Computed values

compound  symmetry  system  functional  remark  result
Ba4AsP (1 0 1)  P4/mmm  d_slab = 13.2 Å  WC  -  calculated band gap 0.00 eV
Sc4SbTe3  I4/mmm  neutral Sc self-interstitial, 32-site supercell, all Δμ = 0 relative to the elemental phases  LDA  doubtful: it includes the strain energy of another functional's geometry  formation energy 2.80 eV
IrCo4Al5 (1 1 0)  P4/mmm  d_slab = 4.1 Å  r2SCAN  -  mean distance to the nearest neighbour 2.438 Å; distance between the film's outermost nuclei 2.185 Å; shortest distance between two atoms 2.416 Å
MgGa2  I4/mmm  Zn replacing Mg, substitution level 1/9  PET-OMat-S (machine-learned potential)  -  substitution energy 0.29 eV
Co3LiGa2  P4/mmm  -  HSE06  -  net magnetic moment 0.96 μB per atom
MgZrNi2Bi2 (1 1 0)  I-42d  d_slab = 8.7 Å  r2SCAN+rVV10  -  ionization potential 4.02 eV
orthorhombic SiS2  Ibam  Ge substituting for Si, 1 in 16  HSE06  -  calculated widest gap near the Fermi level 3.670 eV; calculated gap between filled and empty levels 3.670 eV
CoVO4  C2/m  (001) surface, 5.9 Å film  HISS  -  calculated band gap 2.44 eV